Computed values

According to RPBE//rev-vdW-DF2, Si-terminated hexagonal MoSi₂(10-11) with an adsorbed layer of NH₃ (1.07 nm² cell) (remark: not checked against measurements) has an adsorption energy per adsorbate averaged over the adlayer, 0.9 per square nanometre, negative if bound of -0.49 eV.